formula & symmetry & functional & remark & result & lab value \\
\hline
AsFe$_{3}$Ni$_{3}$Sb$_{2}$ & P$\bar{6}$ & DFT-r2SCAN & not the ground state & mass per unit volume 8.252 g/cm3; average nearest-neighbor distance 2.411 Å; lattice parameter a 6.179 Å; c lattice constant 4.029 Å; mean nearest-neighbour (NN) distance of arsenic for a coordination number of 9 2.439 Å; mean nearest-neighbour (NN) distance of antimony for a coordination number of 9 2.691 Å & - \\
ordered In$_{0.4}$Sc$_{0.6}$N & R3m & DFT-r2SCAN & - & mass per unit volume 4.849 g/cm3; average nearest-neighbor distance 2.110 Å; lattice parameter a 3.490 Å; c lattice constant 42.33 Å; average In-site bond length (4 nearest neighbors) 2.162 Å & - \\
IrNbTi$_{2}$ & P4$_{2}$/mmc & DFT-r2SCAN & - & mass per unit volume 9.824 g/cm3; average nearest-neighbor distance 2.596 Å; lattice parameter a 5.059 Å; c lattice constant 5.031 Å; average Ti-site bond length (14 nearest neighbors) 2.933 Å & - \\
NaAgCd4Ga2Se8 & Pm & DFT-HSE06 & - & mass per unit volume 5.074 g/cm3; average nearest-neighbor distance 2.516 Å; lattice parameter a 6.970 Å; length of lattice vector b 8.711 Å; c lattice constant 7.286 Å; cell angle beta (conventional cell) 90.28 degrees & - \\
La3YAl4S12 & Pm & DFT-r2SCAN & - & mass per unit volume 4.071 g/cm3; average nearest-neighbor distance 2.487 Å; lattice parameter a 6.390 Å; length of lattice vector b 9.219 Å; c lattice constant 6.912 Å; cell angle beta (conventional cell) 90.08 degrees & - \\
GaLa$_{2}$Ni$_{3}$ & P$\bar{6}$m2 & DFT-r2SCAN & - & mass per unit volume 7.158 g/cm3; average nearest-neighbor distance 2.615 Å; lattice parameter a 4.129 Å; c lattice constant 8.228 Å; average Ga-site bond length (3 nearest neighbors) 2.384 Å & - \\
CdHgMn2Te4 & P3m1 & DFT-HSE06 & not the ground state & mass per unit volume 5.674 g/cm3; average nearest-neighbor distance 2.799 Å; lattice parameter a 4.594 Å; c lattice constant 14.94 Å; average Mn-site bond length (4 nearest neighbors) 2.786 Å & - \\
GaHfTa & P4/nmm & DFT-r2SCAN & - & mass per unit volume 12.82 g/cm3; average nearest-neighbor distance 2.774 Å; lattice parameter a 3.864 Å; c lattice constant 7.444 Å; average Hf-site bond length (9 nearest neighbors) 3.008 Å & - \\
Ca$_{2}$GaGe$_{2}$Rh$_{6}$Sn & P$\bar{6}$m2 & DFT-r2SCAN & - & mass per unit volume 8.011 g/cm3; average nearest-neighbor distance 2.601 Å; lattice parameter a 5.729 Å; c lattice constant 7.521 Å; mean nearest-neighbour (NN) distance of gallium for a coordination number of 6 2.484 Å; mean nearest-neighbour (NN) distance of tin for a coordination number of 6 2.577 Å & - \\
RuB (ruthenium monoboride) & P6$_{3}$/mmc & DFT-r2SCAN & - & mass per unit volume 9.215 g/cm3; average nearest-neighbor distance 2.118 Å; lattice parameter a 3.384 Å; c lattice constant 4.067 Å; average Ru-site bond length (6 nearest neighbors) 2.202 Å & - \\
BiF$_{4}$Tl & P4/mmm & DFT-HSE06 & - & mass per unit volume 7.563 g/cm3; average nearest-neighbor distance 2.469 Å; lattice parameter a 4.007 Å; c lattice constant 6.691 Å; average Tl-site bond length (8 nearest neighbors) 2.859 Å & - \\
MgCd3Pb2O8 & R-3m & DFT-r2SCAN & - & mass per unit volume 7.678 g/cm3; average nearest-neighbor distance 2.129 Å; lattice parameter a 6.457 Å; c lattice constant 16.24 Å; average Pb-site bond length (4 nearest neighbors) 2.092 Å & - \\
ordered AlP$_{0.5}$As$_{0.25}$Sb$_{0.25}$ & P$\bar{4}$m2 & DFT-r2SCAN & - & mass per unit volume 3.289 g/cm3; average nearest-neighbor distance 2.439 Å; lattice parameter a 4.029 Å; c lattice constant 11.40 Å; average Al-site bond length (4 nearest neighbors) 2.470 Å & - \\
K$_{2}$Li$_{2}$Se$_{4}$Ti & C222 & DFT-r2SCAN & - & mass per unit volume 3.090 g/cm3; average nearest-neighbor distance 2.671 Å; lattice parameter a 6.090 Å; length of lattice vector b 13.27 Å; c lattice constant 6.059 Å; average Se-site bond length (3 nearest neighbors) 2.499 Å & - \\
Ag$_{3}$Cu$_{2}$Mg$_{3}$ & P$\bar{6}$2m & DFT-r2SCAN & - & mass per unit volume 6.534 g/cm3; average nearest-neighbor distance 2.681 Å; lattice parameter a 7.036 Å; c lattice constant 3.104 Å; average Cu-site bond length (11 nearest neighbors) 2.755 Å & - \\
KGaO$_{2}$ (potassium metagallate) & I$\bar{4}$2d & DFT-HSE06 & - & mass per unit volume 3.815 g/cm3; average nearest-neighbor distance 2.065 Å; lattice parameter a 5.632 Å; c lattice constant 7.731 Å; average K-site bond length (4 nearest neighbors) 2.713 Å & KGaO2 (Pbca): density 3.78 g/cm³ \\
Sn$_{2}$YZn & I4/mmm & DFT-r2SCAN & - & mass per unit volume 7.013 g/cm3; average nearest-neighbor distance 3.075 Å; lattice parameter a 4.348 Å; c lattice constant 9.810 Å; average Zn-site bond length (12 nearest neighbors) 3.210 Å & - \\
GaHf$_{3}$Ni$_{6}$Zn$_{2}$ & Immm & DFT-r2SCAN & - & mass per unit volume 11.08 g/cm3; average nearest-neighbor distance 2.594 Å; lattice parameter a 4.255 Å; length of lattice vector b 6.007 Å; c lattice constant 12.76 Å; average Ni-site bond length (8 nearest neighbors) 2.604 Å & - \\
CMgSc$_{2}$Sn & P4/mmm & DFT-r2SCAN & - & mass per unit volume 4.499 g/cm3; average nearest-neighbor distance 2.415 Å; lattice parameter a 4.546 Å; c lattice constant 4.374 Å; average Sn-site bond length (12 nearest neighbors) 3.174 Å & - \\
ordered Ti$_{0.5}$Zr$_{0.5}$S$_{1.5}$Se$_{0.5}$ & Cm & r2SCAN+D3(BJ) & - & mass per unit volume 4.020 g/cm3; average nearest-neighbor distance 2.477 Å; lattice parameter a 13.21 Å; length of lattice vector b 3.579 Å; c lattice constant 6.193 Å; cell angle beta (conventional cell) 117.5 degrees & - \\
ordered Sn$_{0.375}$Ge$_{0.625}$ & P$\bar{4}$3m & DFT-r2SCAN & - & mass per unit volume 5.476 g/cm3; average nearest-neighbor distance 2.559 Å; lattice parameter a 6.019 Å; mean nearest-neighbour (NN) distance of germanium for a coordination number of 4 2.588 Å; mean nearest-neighbour (NN) distance of tin for a coordination number of 4 2.640 Å & - \\
InNi$_{6}$Sn$_{5}$ & R32 & DFT-r2SCAN & - & mass per unit volume 8.611 g/cm3; average nearest-neighbor distance 2.554 Å; lattice parameter a 6.844 Å; c lattice constant 15.12 Å; mean nearest-neighbour (NN) distance of tin for a coordination number of 6 2.602 Å; mean nearest-neighbour (NN) distance of indium for a coordination number of 6 2.631 Å & - \\
ordered Sr$_{0.5}$Ca$_{0.5}$La$_{2}$InN & I4/mmm & DFT-r2SCAN & - & mass per unit volume 5.808 g/cm3; average nearest-neighbor distance 2.757 Å; lattice parameter a 7.259 Å; c lattice constant 10.21 Å; mean nearest-neighbour (NN) distance of strontium for a coordination number of 2 2.626 Å; mean nearest-neighbour (NN) distance of calcium for a coordination number of 2 2.479 Å & - \\
Y2Cl3I3 & P-6 & DFT-PBEsol & - & mass per unit volume 4.643 g/cm3; average nearest-neighbor distance 2.892 Å; lattice parameter a 8.327 Å; c lattice constant 3.960 Å; average Y-site bond length (9 nearest neighbors) 3.067 Å & - \\
AlAs$_{3}$Ga$_{3}$N & P3m1 & DFT-r2SCAN & - & mass per unit volume 4.968 g/cm3; average nearest-neighbor distance 2.262 Å; lattice parameter a 3.822 Å; c lattice constant 12.55 Å; average N-site bond length (4 nearest neighbors) 2.182 Å & - \\
BaBeSi & Pnma & DFT-r2SCAN & - & mass per unit volume 3.773 g/cm3; average nearest-neighbor distance 2.575 Å; lattice parameter a 7.732 Å; length of lattice vector b 3.925 Å; c lattice constant 10.12 Å; average Be-site bond length (4 nearest neighbors) 2.279 Å & - \\
CSi7 & Amm2 & DFT-r2SCAN & - & mass per unit volume 2.486 g/cm3; average nearest-neighbor distance 2.143 Å; lattice parameter a 3.645 Å; length of lattice vector b 7.356 Å; c lattice constant 10.39 Å; average C-site bond length (4 nearest neighbors) 2.064 Å & - \\
tetragonal KAg$_2$PSe$_4$ & I$\bar{4}$2m, #121 & DFT-r2SCAN & - & mass per unit volume 4.794 g/cm3; average nearest-neighbor distance 2.477 Å; lattice parameter a 6.965 Å; c lattice constant 8.592 Å; mean radius of the first coordination shell around the selenium site 2.219 Å & - \\
MgScTi & P4/nmm & DFT-r2SCAN & - & mass per unit volume 3.068 g/cm3; average nearest-neighbor distance 3.010 Å; lattice parameter a 3.138 Å; c lattice constant 12.88 Å; average Ti-site bond length (12 nearest neighbors) 3.017 Å & - \\
STaTe & F$\bar{4}$3m & DFT-r2SCAN & - & mass per unit volume 7.612 g/cm3; average nearest-neighbor distance 2.585 Å; lattice parameter a 10.59 Å; average Ta-site bond length (3 nearest neighbors) 2.419 Å & - \\
ordered Ga$_{0.5}$Al$_{0.5}$Sb & P3m1 & DFT-PBEsol & - & mass per unit volume 4.878 g/cm3; average nearest-neighbor distance 2.656 Å; lattice parameter a 4.330 Å; c lattice constant 7.133 Å; average Sb-site bond length (4 nearest neighbors) 2.659 Å & - \\
C11b HfPd$_{2}$ & - & DFT-r2SCAN & - & mass per unit volume 12.87 g/cm3; average nearest-neighbor distance 2.788 Å; lattice parameter a 3.405 Å; c lattice constant 8.712 Å; average Hf-site bond length (14 nearest neighbors) 2.988 Å & a = 3.399, c = 8.658 Å (MoSi2 type) \\